{"compound": "ordered Zr0.75Ti0.25N", "space_group": "P4/mmm", "system": "+1.5% biaxial strain in the (001) plane, other dimensions held", "method": "PBE", "lowest optical phonon at the zone centre (negative if imaginary) [cm⁻¹]": 135.0}
{"compound": "ordered TiGa0.5Al0.5", "space_group": "P4/mmm", "method": "LDA", "lowest optical phonon at the zone centre (negative if imaginary) [cm⁻¹]": 158.8}
{"compound": "InAlAsSb", "space_group": "R3m", "method": "SevenNet-l3i5 (machine-learned potential)", "lowest optical phonon at the zone centre (negative if imaginary) [cm⁻¹]": 48.88}
{"compound": "VSi", "space_group": "Cmmm", "method": "PBE", "lowest optical phonon at the zone centre (negative if imaginary) [cm⁻¹]": -73.20}